cesium iridium sulfide CsIrS₂ (P6₃/mmc) / HSE06 / calculated band gap 2.24 eV
Cd<sub>3</sub>Ti<sub>4</sub>S<sub>8</sub>Cl<sub>6</sub> (C2/m, No. 12) / HSE06 / calculated band gap 1.36 eV
RaGeTeO<sub>6</sub> (P312, No. 149) / r²SCAN / calculated band gap 3.69 eV
K<sub>2</sub>(ClF<sub>4</sub>)(HF<sub>2</sub>) (P-1, No. 2) / HSE06 / calculated band gap 6.08 eV
BaPb<sub>2</sub>Cl<sub>6</sub> (P-62m, No. 189) / HSE06 / calculated band gap 4.21 eV
Zn<sub>3</sub>SeS<sub>2</sub> (R3m, No. 160) / HSE06 / calculated band gap 2.76 eV
barium calcium carbonate (BaCa(CO<sub>3</sub>)<sub>2</sub>) (R-3, No. 148) / DD-r²SCANH with spin-orbit coupling / calculated band gap 8.93 eV
Nb3C2S2 (P-3m1) / r²SCAN / calculated band gap 0.00 eV
SrGa3Si (I4mm) / PBE / calculated band gap 0.00 eV
lutetium oxychloride (LuOCl) (P4/nmm, No. 129) / HSE06 / calculated band gap 6.16 eV
NaYBr4 (P2/c) / HSE06 / calculated band gap 5.08 eV
Ga(NO2)(NO3)4 (C2) / HSE06 / calculated band gap 3.68 eV